MS-PBEl predicts that S_P in rock-salt YP (1 in every 16 substituted) has a D(E) averaged from about 0.4 eV below to about 0.4 eV above EF of 0.111 states/eV per atom.

hybrid DFT (HSE06) predicts that Ni7 Pd1 Sb4 Zr4 in Pm (intermediate pair configuration) has a D(E) averaged from about 0.4 eV below to about 0.4 eV above EF of 0.440 states/eV per atom.

HISS+SOC gives Nb2WGe2 in P4/mbm a D(E) averaged from about 0.4 eV below to about 0.4 eV above EF of 0.436 states/eV per atom.

DFT (r2SCAN) predicts that neutral Sc_Hf (site 2 of 3) in Hf5 N8 Sc3 in R3̄m (cell size N_atoms = 32) has a D(E) averaged from about 0.4 eV below to about 0.4 eV above EF of 0.234 states/eV per atom.

DFT (PBEsol) gives Pd_Rh (next to 11 Nb and 3 Rh) in Nb13 Rh3 in Amm2 (1 in every 6 substituted) a D(E) averaged from about 0.4 eV below to about 0.4 eV above EF of 0.842 states/eV per atom.

DFT (r2SCAN) predicts that Pt1 Sb1 Te1 in P2₁3 has a D(E) averaged from about 0.4 eV below to about 0.4 eV above EF of 0.448 states/eV per atom.

HSEsol gives La2YPt4Ga3 in C222 a D(E) averaged from about 0.4 eV below to about 0.4 eV above EF of 0.482 states/eV per atom.

DFT (PBEsol) predicts that N_C (site 3 of 5) in C5 Nb2 Si3 in P3m1 (1 in every 20 substituted) has a D(E) averaged from about 0.4 eV below to about 0.4 eV above EF of 0.342 states/eV per atom.

DFT (r2SCAN) predicts that neutral Pd_Zr in Hf3 Pd1 Sb2 Zr3 in P31m (cell size N_atoms = 27) has a D(E) averaged from about 0.4 eV below to about 0.4 eV above EF of 0.692 states/eV per atom.

hybrid DFT (HSE06) gives As1 C2 P1 Ti4 in P6̄m2 a D(E) averaged from about 0.4 eV below to about 0.4 eV above EF of 0.432 states/eV per atom.

optB88-vdW predicts that Co2 Cu3 Hf3 in P31m has a D(E) averaged from about 0.4 eV below to about 0.4 eV above EF of 0.740 states/eV per atom.

mBEEF gives Zn_Ga in Ca6 Ga1 Mg1 in C2/m (1 in every 4 substituted) a D(E) averaged from about 0.4 eV below to about 0.4 eV above EF of 0.764 states/eV per atom.

HISS gives C3 Hf4 N3 Nb2 in P2/m a D(E) averaged from about 0.4 eV below to about 0.4 eV above EF of 0.219 states/eV per atom.

DFT (r2SCAN) predicts that Fe6 Ge6 U1 in P6/mmm has a D(E) averaged from about 0.4 eV below to about 0.4 eV above EF of 0.726 states/eV per atom, a spin polarization near the Fermi level of 2.58 % and a largest local spin magnetic moment μ_spin of 2.552 Bohr magnetons.

r2SCAN+SOC predicts that NiAs-type CoSb has a D(E) averaged from about 0.4 eV below to about 0.4 eV above EF of 0.667 states/eV per atom.

DFT (LDA) predicts that A15 Nb₃Pb in Pm3̄n has a D(E) averaged from about 0.4 eV below to about 0.4 eV above EF of 1.156 states/eV per atom.

hybrid DFT (HSE06) gives Fe1 Nb4 P1 in P4/mcc a D(E) averaged from about 0.4 eV below to about 0.4 eV above EF of 0.646 states/eV per atom.

HSE03 predicts that neutral V_La (3-fold site) in La8 Sb5 Si1 in I4̄ (cell size N_atoms = 28) has a D(E) averaged from about 0.4 eV below to about 0.4 eV above EF of 0.715 states/eV per atom.

rVV10 predicts that Sb_S (site 2 of 4) in Nb1 S8 Ta1 W2 in P6̄m2 (1 in every 24 substituted) has a D(E) averaged from about 0.4 eV below to about 0.4 eV above EF of 0.525 states/eV per atom.

DFT (LDA) predicts that ScTeS2 in P21/m (remark: doubtful) has a D(E) averaged from about 0.4 eV below to about 0.4 eV above EF of 0.200 states/eV per atom.

TM predicts that neutral V_Te (site 2 of 2) in As3 La8 Pt1 Te4 in R3̄m (cell size N_atoms = 32) has a D(E) averaged from about 0.4 eV below to about 0.4 eV above EF of 0.700 states/eV per atom.

hybrid DFT (HSE06) gives Fe substituting for Nb in rock-salt NbC in Fm-3m (1 in 27) a D(E) averaged from about 0.4 eV below to about 0.4 eV above EF of 0.274 states/eV per atom, a spin polarization near the Fermi level of -4.06 %, a net spin magnetic moment per cell of 4.258 Bohr magnetons and a largest local spin magnetic moment μ_spin of 3.636 Bohr magnetons.

r2SCAN+SOC gives B_C in C2 Mo3 N2 Ta1 in P6̄m2 (1 in every 8 substituted) a D(E) averaged from about 0.4 eV below to about 0.4 eV above EF of 0.261 states/eV per atom.

r2SCAN+SOC predicts that Ge_Cu in infinite-layer SrCuO₂ in P4/mmm (1 in every 8 substituted) has a D(E) averaged from about 0.4 eV below to about 0.4 eV above EF of 0.140 states/eV per atom.

DFT (PBEsol) predicts that MnSn4 in Fmmm has a D(E) averaged from about 0.4 eV below to about 0.4 eV above EF of 0.592 states/eV per atom and a largest local spin magnetic moment μ_spin of 2.550 Bohr magnetons.

DFT (PBEsol) gives Sn_As in As2 Fe1 Zr6 in P6̄2m (1 in every 6 substituted) a D(E) averaged from about 0.4 eV below to about 0.4 eV above EF of 0.921 states/eV per atom.

DFT (PBEsol) predicts that Ga4 Mg3 Sc8 Zn1 in Pm3̄m has a D(E) averaged from about 0.4 eV below to about 0.4 eV above EF of 0.680 states/eV per atom and a mixing enthalpy with respect to Fm3̄m Sc₂ZnGa and Fm3̄m Sc₂MgGa of -1.355 meV/atom.

optB88-vdW predicts that a neutral Hf vacancy (next to 9 Ag and 1 Pd) in Hf2PdAg3 in P4mm (24-atom cell) has a D(E) averaged from about 0.4 eV below to about 0.4 eV above EF of 0.463 states/eV per atom.

hybrid DFT (HSE06) gives Al_Pt in L10 PtMn (1 in every 16 substituted) (remark: doubtful: the run may have ended in a false, metastable or unconverged electronic or spin state) a D(E) averaged from about 0.4 eV below to about 0.4 eV above EF of 0.246 states/eV per atom and a largest local spin magnetic moment μ_spin of 4.404 Bohr magnetons.

WC predicts that Y3GeTe2 in P-3m1 has a D(E) averaged from about 0.4 eV below to about 0.4 eV above EF of 0.345 states/eV per atom.

DFT (r2SCAN) gives O_N (site 4 of 7) in Hf4 N7 Ti1 Zr2 in R3m (4.76% O substitution) a D(E) averaged from about 0.4 eV below to about 0.4 eV above EF of 0.328 states/eV per atom.

DFT (r2SCAN) gives Ge_Al in gamma′-Ni₃Al in Pm3̄m (11.1% Ge substitution) a D(E) averaged from about 0.4 eV below to about 0.4 eV above EF of 0.620 states/eV per atom, a spin polarization near the Fermi level of -48.88 %, a net spin magnetic moment per cell of 7.552 Bohr magnetons and a largest local spin magnetic moment μ_spin of 0.324 Bohr magnetons.